Simulation summary

Q: What does DFT (r2SCAN) give for ScAlSb$_2$ in P4/mmm?
A: The electronic density of states near the Fermi level (within about 0.2 eV) is 0.353 states/eV per atom and the Fermi-surface average of v$_F$ is 5.965 10⁵ m/s.

Q: What does DFT-PBEsol give for WMoP3Sb in Cm (on the lattice of WMoP3As)?
A: The electronic density of states near the Fermi level (within about 0.2 eV) is 0.176 states/eV per atom.

Task: estimate the vdW-DF-cx result for PtCu3Sn4 in P2/m (+2% biaxial strain in the (010) plane).
Answer: electronic density of states near the Fermi level (within about 0.2 eV) 0.367 states/eV per atom

Q: What does optB88-vdW give for Nb$_4$AlN$_5$ in C2/m ((100)-plane biaxial strain: -3%)?
A: The electronic density of states near the Fermi level (within about 0.2 eV) is 0.336 states/eV per atom.

Task: estimate the DFT (r2SCAN) result for Ti$_2$CAl in R$\bar{3}$m (at 2 GPa).
Answer: electronic density of states near the Fermi level (within about 0.2 eV) 0.316 states/eV per atom and Fermi-surface average of v$_F$ 4.328 10⁵ m/s

Task: estimate the DFT-PBEsol result for FeSi2 in Fm-3m.
Answer: electronic density of states near the Fermi level (within about 0.2 eV) 0.831 states/eV per atom, Fermi-surface average of v$_F$ 4.218 10⁵ m/s, spin polarization P close to the Fermi level -2.32 %, largest local spin magnetic moment μ$_{spin}$ 0.161 Bohr magnetons and structural energy difference relative to the P4/mmm form 133.4 meV atom⁻¹

Task: estimate the DFT-PBE result for Hf3CrC2N2 in P4mm (-0.5% biaxial strain in the (001) plane).
Answer: electronic density of states near the Fermi level (within about 0.2 eV) 0.232 states/eV per atom, spin polarization P close to the Fermi level 18.13 %, largest local spin magnetic moment μ$_{spin}$ 2.666 Bohr magnetons, ΔE vs. the undeformed cell 1.071 meV atom⁻¹ and average in-plane stress (σ$_{xx}$ + σ$_{yy}$)/2 (tensile > 0) -2.807 GPa

Task: estimate the DFT (r2SCAN) result for InB3Sb4 in R3m.
Answer: electronic density of states near the Fermi level (within about 0.2 eV) 0.291 states/eV per atom